* Ge2Mo3Ru3Si (P-6): GGA-PBEsol density 9.831 g cm⁻³, mean NN distance 2.461 Å, lattice parameter a 6.196 Å, unit-cell edge length c 3.883 Å, Ru-site bond length averaged over the 12 nearest neighbours 2.726 Å